Simulation summary

Mo3 S6 Se2 W1 in No. 8; GLLB-SC (remark: doubtful); mean electron effective mass 0.62 electron masses
Bi3 Sb1 in No. 6, under uniaxial strain of +0.75% in the [001] direction; LDA; energy relative to the unstrained cell 0.333 meV/atom; uniaxial stress, positive in tension 0.429 GPa
Mg1 O2 Zn1 in No. 8, at 4 GPa; PBEsol; volume 11.5 Å³ per atom
wurtzite zinc telluride in No. 186; AM05; energy relative to the zinc blende structure 5.79 meV/atom
O3-sodium cobalt oxide, at 15 GPa; LDA (VWN) (remark: doubtful); mean electron effective mass 1.10 electron masses
gallium(II) telluride, two-dimensional crystal, +6% equibiaxial in-plane strain; HSE06@PBE; computed smallest direct gap 1.464 eV
lead zirconate titanate 50/50 in No. 38, under uniaxial strain of -2% in the [010] direction; PET-OMat-S (machine-learned potential); volume 14.5 Å³ per atom
Th5Sb3 in P63/mcm, at 2 GPa; r2SCAN; change in volume -2.452 %
C11b molybdenum digermanide, under biaxial strain of +1% in the (001) plane; revTPSS; density of states within about 0.2 eV of the Fermi level 0.193 states/eV per atom; mean Fermi velocity 3.951 10⁵ m/s
TiSi in Cmmm; r2SCAN; volume 14.4 Å³ per atom
Li2Co3TaO8 in R-3m; PBEsol; formation energy -1.81 eV per atom
Cd1 S1 Se1 Zn1 in No. 156, under uniaxial strain of +1.2% in the [0001] direction; Stillinger-Weber (force field); volume 23.7 Å³ per atom